compound & space group & case & method & remark & result \\
\hline
pyrite-type PdN2 & Pa-3 & Sc substituting for Pd, 1 in 8 & r2SCAN & - & calculated E_LUMO − E_HOMO 0.000 eV \\
(100)-oriented monoclinic Sr2GaSbP surface & P21/m & 20.9 Å thick & HSE06 & doubtful: the cells may differ in a second way, such as a distortion that only some of them made, so their differences needn't come from the stated change & vacuum work function 3.08 eV \\
Na3PuO4 & Fmmm & neutral Ar interstitial, 32-atom cell & PBEsol & - & largest host-atom relaxation distance 0.662 Å \\
monoclinic SnWMoSe5S & Cm & - & rev-vdW-DF2 & - & ΔHf -0.41 eV/atom \\
monoclinic CoAu2CuSn4 & P2/m & - & HSE06 & - & density of states within about 0.4 eV of the Fermi energy 0.350 states/eV per atom \\
tetragonal V8W & I4/mmm & Mn atom occupying a vanadium lattice site (14-fold site), sublattice concentration 1/24 & BEEF-vdW & - & density of states within about 0.4 eV of the Fermi energy 1.388 states/eV per atom \\
rhombohedral Na2AgSbCl6 & R3 & Mg atom occupying an Ag lattice site, sublattice concentration 1/4 & LDA & doubtful: it includes the strain energy of another functional's geometry & energy of substitution -1.81 eV \\
hexagonal V5CAs3 & P63/mcm & - & r2SCAN & - & density of states within about 0.4 eV of the Fermi energy 0.814 states/eV per atom \\
RbK2BiI6 & R3 & Sn substituting for Bi, 1 in 4 & DD-r2SCANH & - & calculated widest DOS gap near the Fermi level EF 2.154 eV; calculated E_LUMO − E_HOMO 1.678 eV; net spin magnetic moment per cell 1 μ_B; max. atomic spin moment ms 0.223 μ_B \\
monoclinic Mg2MoWSe8 & P2 & - & PBEsol & - & volume 23.0 Å3/atom \\
NaZnSO4F & C2/c & Cl substituting for O (site 2 of 2), 1 in 16 & SevenNet-l3i5 (machine-learned potential) & - & energy of substitution 2.29 eV \\
(110)-oriented tetragonal MgScHfFe surface & P4mm & 8.6 Å thick & PBEsol & - & surface energy γ 1.42 J/m2 \\
orthorhombic Ta4Nb3W3 & Amm2 & - & r2SCAN & - & mean separation ⟨d⟩ between niobium and its 8 closest neighbors 2.832 Å \\
rhombohedral CdZn4S2Te3 & R3m & - & r2SCAN+D3(BJ)+SOC & - & CBM effective mass 0.15 mₑ \\
monoclinic Sr3Pd7Si2 & C2/m & neutral missing Pd atom (6-fold site), vs. pure elements, 36 atoms/cell & r2SCAN & - & E_form 1.99 eV \\
orthorhombic Na2NiVF7 & Imma & - & B1WC & not the ground state; doubtful & calculated widest DOS gap near the Fermi level EF 2.631 eV \\
half-Heusler TaCoSn & F-43m & P atom occupying a Sn lattice site, sublattice concentration 1/8 & optPBE-vdW & - & energy of substitution -0.09 eV \\
orthorhombic Cr3C2 & Cmcm & W atom occupying a Cr lattice site (site 1 of 2), sublattice concentration 1/18 & PBEsol & - & energy of substitution 0.87 eV \\
ScBi2SbSe6 & - & 2D form & LDA & doubtful & ionization potential (IP) 5.96 eV \\
rhombohedral La3YO6 & R-3 & Zr atom occupying a La lattice site, sublattice concentration 1/12 & PBEsol & - & calculated widest DOS gap near the Fermi level EF 3.251 eV; calculated E_LUMO − E_HOMO 0.156 eV \\
ScFe2SnO6 & R3 & Bi substituting for Sn, 1 in 4 & r2SCAN & - & spin polarization P close to the Fermi level 2.60 %; max. atomic spin moment ms 3.908 μ_B \\
In9GaPb2 & Pmmm & - & PBEsol & - & calculated density 8.122 g/cm^3; mean nearest-neighbour distance 3.178 Å; a 4.799 Å; unit-cell parameter b 5.063 Å; unit-cell parameter c 12.77 Å; mean separation ⟨d⟩ between lead and its 12 closest neighbors 3.374 Å \\
ZrPt4S5Se5 & Cm & sheet, 1 layer & SevenNet-l3i5+D3(BJ) (machine-learned potential) & - & ΔHf -0.50 eV/atom \\
monoclinic Y4PtGa3 & Cm & - & r2SCAN & - & density of states within about 0.4 eV of the Fermi energy 0.693 states/eV per atom \\
(11-20)-oriented hexagonal LaPt2Ga surface & P63/mmc & 10.9 Å thick & r2SCAN+SOC & doubtful: it includes the strain energy of another functional's geometry & surface energy γ 1.23 J/m2 \\
orthorhombic MgLa2Pd3As4 & C222 & - & r2SCAN & - & a 6.216 Å; unit-cell parameter b 6.225 Å; unit-cell parameter c 10.51 Å \\
(100)-oriented tetragonal CaRuIrSi2 surface & I-4m2 & 4.1 Å thick & HSE06 & doubtful: it includes the strain energy of another functional's geometry & surface energy γ 2.09 J/m2 \\
hexagonal Pd6SnTe2 & P-62m & - & PBEsol & - & bulk modulus 144 GPa \\
trigonal CaMnF6 & P312 & - & AK13 & - & max. atomic spin moment ms 2.869 μ_B \\
In8PAs6Sb & Cm & neutral As vacancy (site 4 of 6), 32-atom cell, from the pure elements & PBEsol & doubtful & E_form 2.04 eV \\
δ-Pd2Al3 & - & Lu atom occupying a Pd lattice site, sublattice concentration 1/12 & rev-vdW-DF2 & doubtful: it includes the strain energy of another functional's geometry & energy of substitution 3.17 eV \\
Ru3Co3Ge2Si4 & Amm2 & neutral Co-on-Ge antisite, 36-atom cell, from the pure elements & HSE06 & doubtful: it includes the strain energy of another functional's geometry & E_form -0.03 eV \\